DFT results

Al6Fe2BaSi3 in P6/mmm by PBEsol → phonon-limited resistivity at 300 K along the best direction 31.35 μΩ cm, ratio of the highest to the lowest resistivity by direction 1.50, phonon-limited resistivity at 77 K by Ziman's formula 4.59 μΩ cm, rise of the phonon-limited resistivity with temperature at 300 K 0.39 % per K, Drude lifetime of the electrons at 300 K 24.2 fs, plasma energy in PBEsol 2.24 eV
BaMg2Si2 in I4/mmm by PBEsol → phonon-limited resistivity at 300 K along the best direction 42.63 μΩ cm, ratio of the highest to the lowest resistivity by direction 1.05, phonon-limited resistivity at 77 K by Ziman's formula 6.06 μΩ cm, rise of the phonon-limited resistivity with temperature at 300 K 0.37 % per K, Drude lifetime of the electrons at 300 K 17.5 fs, plasma energy in PBEsol 2.52 eV
IrRhBaP2 in I-4m2 by PBEsol → phonon-limited resistivity at 300 K along the best direction 31.61 μΩ cm, ratio of the highest to the lowest resistivity by direction 1.08, phonon-limited resistivity at 77 K by Ziman's formula 5.08 μΩ cm, rise of the phonon-limited resistivity with temperature at 300 K 0.37 % per K, Drude lifetime of the electrons at 300 K 8.2 fs, plasma energy in PBEsol 4.29 eV
tetragonal ZrH2 by PBEsol → phonon-limited resistivity at 300 K along the best direction 12.82 μΩ cm, ratio of the highest to the lowest resistivity by direction 1.06, phonon-limited resistivity at 77 K by Ziman's formula 2.11 μΩ cm, rise of the phonon-limited resistivity with temperature at 300 K 0.40 % per K, Drude lifetime of the electrons at 300 K 26.4 fs, plasma energy in PBEsol 3.73 eV
Ca2Pd3Sb in R-3m by PBEsol → phonon-limited resistivity at 300 K along the best direction 9.05 μΩ cm, ratio of the highest to the lowest resistivity by direction 2.47, phonon-limited resistivity at 77 K by Ziman's formula 2.88 μΩ cm, rise of the phonon-limited resistivity with temperature at 300 K 0.349 % per K, Drude lifetime of the electrons at 300 K 15.1 fs, plasma energy in PBEsol 4.64 eV
CdLa2H2 in I4/mmm by PBEsol → phonon-limited resistivity at 300 K along the best direction 37.51 μΩ cm, ratio of the highest to the lowest resistivity by direction 3.09, resistivity at 300 K of a square wire 8 nm wide 50.8 μΩ cm
TaIn2Se2 in R3m by PBEsol → phonon-limited resistivity at 300 K along the best direction 30.12 μΩ cm, ratio of the highest to the lowest resistivity by direction 3.29, phonon-limited resistivity at 77 K by Ziman's formula 8.90 μΩ cm, rise of the phonon-limited resistivity with temperature at 300 K 0.34 % per K, Drude lifetime of the electrons at 300 K 5.9 fs, plasma energy in PBEsol 4.61 eV
CaAl2Si2 in P-3m1 by PBEsol → phonon-limited resistivity at 300 K along the best direction 31.39 μΩ cm, ratio of the highest to the lowest resistivity by direction 1.90, phonon-limited resistivity at 77 K by Ziman's formula 4.48 μΩ cm, rise of the phonon-limited resistivity with temperature at 300 K 0.39 % per K, Drude lifetime of the electrons at 300 K 22.8 fs, plasma energy in PBEsol 2.40 eV
Ba2P in R-3m by PBEsol → phonon-limited resistivity at 300 K along the best direction 19.71 μΩ cm, ratio of the highest to the lowest resistivity by direction 5.65, phonon-limited resistivity at 77 K by Ziman's formula 5.05 μΩ cm, rise of the phonon-limited resistivity with temperature at 300 K 0.35 % per K, Drude lifetime of the electrons at 300 K 51.7 fs, plasma energy in PBEsol 1.87 eV
PtPdLi2 in Imm2 by PBEsol → phonon-limited resistivity at 300 K along the best direction 2.85 μΩ cm, ratio of the highest to the lowest resistivity by direction 4.26, resistivity at 300 K of a square wire 8 nm wide 6.9 μΩ cm
ZrTeS in P-3m1 by PBEsol → phonon-limited resistivity at 300 K along the best direction 50.84 μΩ cm, ratio of the highest to the lowest resistivity by direction 12.01, phonon-limited resistivity at 77 K by Ziman's formula 12.82 μΩ cm, rise of the phonon-limited resistivity with temperature at 300 K 0.36 % per K, Drude lifetime of the electrons at 300 K 8.5 fs, plasma energy in PBEsol 2.81 eV
Li2Pt in P-3m1 by r2SCAN → phonon-limited resistivity at 300 K along the best direction 2.77 μΩ cm, ratio of the highest to the lowest resistivity by direction 5.50, phonon-limited resistivity at 77 K by Ziman's formula in r2SCAN 1.07 μΩ cm, rise of the phonon-limited resistivity with temperature at 300 K in r2SCAN 0.371 % per K, Drude lifetime of the electrons at 300 K in r2SCAN 23.0 fs, plasma energy in r2SCAN 5.90 eV
Be2PtCo in Fm-3m by PBEsol → phonon-limited resistivity at 300 K along the best direction 3.01 μΩ cm, ratio of the highest to the lowest resistivity by direction 1.00, resistivity at 300 K of a square wire 8 nm wide 12.8 μΩ cm
Li2PtGa in F-43m by PBEsol → phonon-limited resistivity at 300 K along the best direction 8.46 μΩ cm, ratio of the highest to the lowest resistivity by direction 1.00, resistivity at 300 K of a square wire 8 nm wide 21.0 μΩ cm
AlNi2Si in Fm-3m by PBEsol → phonon-limited resistivity at 300 K along the best direction 10.58 μΩ cm, ratio of the highest to the lowest resistivity by direction 1.00, resistivity at 300 K of a square wire 8 nm wide 23.8 μΩ cm
MoN in P63/mmc by PBEsol → phonon-limited resistivity at 300 K along the best direction 11.57 μΩ cm, ratio of the highest to the lowest resistivity by direction 3.82, phonon-limited resistivity at 77 K by Ziman's formula 1.40 μΩ cm, rise of the phonon-limited resistivity with temperature at 300 K 0.43 % per K, Drude lifetime of the electrons at 300 K 6.9 fs, plasma energy in PBEsol 6.82 eV
MoTiH4 in R-3m by PBEsol → phonon-limited resistivity at 300 K along the best direction 18.52 μΩ cm, ratio of the highest to the lowest resistivity by direction 2.16, phonon-limited resistivity at 77 K by Ziman's formula 2.77 μΩ cm, rise of the phonon-limited resistivity with temperature at 300 K 0.38 % per K, Drude lifetime of the electrons at 300 K 10.0 fs, plasma energy in PBEsol 4.65 eV
AlB2-type ScB2 by PBEsol → phonon-limited resistivity at 300 K along the best direction 7.30 μΩ cm, ratio of the highest to the lowest resistivity by direction 1.17, phonon-limited resistivity at 77 K by Ziman's formula 0.18 μΩ cm, rise of the phonon-limited resistivity with temperature at 300 K 0.56 % per K, Drude lifetime of the electrons at 300 K 19.9 fs, plasma energy in PBEsol 5.67 eV
AlRe in P4/nmm by r2SCAN → phonon-limited resistivity at 300 K along the best direction 31.81 μΩ cm, ratio of the highest to the lowest resistivity by direction 1.29, phonon-limited resistivity at 77 K by Ziman's formula in r2SCAN 4.77 μΩ cm, rise of the phonon-limited resistivity with temperature at 300 K in r2SCAN 0.378 % per K, Drude lifetime of the electrons at 300 K in r2SCAN 32.9 fs, plasma energy in r2SCAN 2.08 eV
Ga2Au2ZrHf in P-6m2 by r2SCAN → phonon-limited resistivity at 300 K along the best direction 44.43 μΩ cm
L12 Ir3Pa by PBEsol → phonon-limited resistivity at 300 K along the best direction 5.86 μΩ cm, ratio of the highest to the lowest resistivity by direction 1.00, phonon-limited resistivity at 77 K by Ziman's formula 1.00 μΩ cm, rise of the phonon-limited resistivity with temperature at 300 K 0.35 % per K, Drude lifetime of the electrons at 300 K 24.8 fs, plasma energy in PBEsol 5.80 eV
LiCa2In in Fm-3m by PBEsol → phonon-limited resistivity at 300 K along the best direction 59.00 μΩ cm, ratio of the highest to the lowest resistivity by direction 1.00, resistivity at 300 K of a square wire 8 nm wide 90.0 μΩ cm
C14 Laves phase ScTc2 in P63/mmc by PBEsol → phonon-limited resistivity at 300 K along the best direction 67.78 μΩ cm, ratio of the highest to the lowest resistivity by direction 1.19, phonon-limited resistivity at 77 K by Ziman's formula 12.31 μΩ cm, rise of the phonon-limited resistivity with temperature at 300 K 0.36 % per K, Drude lifetime of the electrons at 300 K 3.5 fs, plasma energy in PBEsol 4.27 eV
Ru2FeTa in Fm-3m by PBEsol → phonon-limited resistivity at 300 K along the best direction 16.25 μΩ cm, mean spin polarisation of a current that phonons alone scatter 29 %, size of the mean spin polarisation of a current that phonons alone scatter 29 %, largest spin polarisation along any direction of a current that phonons alone scatter 29 %
CdPdZr4 in P4/mmm by r2SCAN → phonon-limited resistivity at 300 K along the best direction 53.05 μΩ cm
HgSrSi in P63/mmc by PBEsol → phonon-limited resistivity at 300 K along the best direction 60.48 μΩ cm, ratio of the highest to the lowest resistivity by direction 3.26, phonon-limited resistivity at 77 K by Ziman's formula 14.55 μΩ cm, rise of the phonon-limited resistivity with temperature at 300 K 0.35 % per K, Drude lifetime of the electrons at 300 K 13.0 fs, plasma energy in PBEsol 2.18 eV
BiPbTh2Po2 in P-4m2 by r2SCAN → phonon-limited resistivity at 300 K along the best direction 12.11 μΩ cm, ratio of the highest to the lowest resistivity by direction 32.89, phonon-limited resistivity at 77 K by Ziman's formula in r2SCAN 3.84 μΩ cm, rise of the phonon-limited resistivity with temperature at 300 K in r2SCAN 0.34 % per K, Drude lifetime of the electrons at 300 K in r2SCAN 17.0 fs, plasma energy in r2SCAN 4.01 eV
SnY in Cmcm by PBEsol → phonon-limited resistivity at 300 K along the best direction 14.53 μΩ cm, ratio of the highest to the lowest resistivity by direction 4.91, resistivity at 300 K of a square wire 8 nm wide 22.3 μΩ cm
Cu2LuSi2 in I4/mmm by PBEsol → phonon-limited resistivity at 300 K along the best direction 9.22 μΩ cm, ratio of the highest to the lowest resistivity by direction 1.09, resistivity at 300 K of a square wire 8 nm wide 30.9 μΩ cm
YRu2Ge2 in I4/mmm by PBEsol → phonon-limited resistivity at 300 K along the best direction 14.32 μΩ cm, ratio of the highest to the lowest resistivity by direction 1.96, phonon-limited resistivity at 77 K by Ziman's formula 3.59 μΩ cm, rise of the phonon-limited resistivity with temperature at 300 K 0.36 % per K, Drude lifetime of the electrons at 300 K 11.6 fs, plasma energy in PBEsol 4.46 eV
RhCeGeN in P4/nmm by r2SCAN → phonon-limited resistivity at 300 K along the best direction 21.75 μΩ cm, ratio of the highest to the lowest resistivity by direction 4.62, phonon-limited resistivity at 77 K by Ziman's formula in r2SCAN 4.69 μΩ cm, rise of the phonon-limited resistivity with temperature at 300 K in r2SCAN 0.37 % per K, Drude lifetime of the electrons at 300 K in r2SCAN 26.0 fs, plasma energy in r2SCAN 2.53 eV
ZrSiAs in P4/nmm by PBEsol → phonon-limited resistivity at 300 K along the best direction 13.00 μΩ cm, ratio of the highest to the lowest resistivity by direction 5.40, phonon-limited resistivity at 77 K by Ziman's formula 2.19 μΩ cm, rise of the phonon-limited resistivity with temperature at 300 K 0.38 % per K, Drude lifetime of the electrons at 300 K 11.4 fs, plasma energy in PBEsol 4.90 eV